ZnGa2SiAs4 in No. 121 was studied in r2SCAN, where its E_f equals -0.37 eV per atom.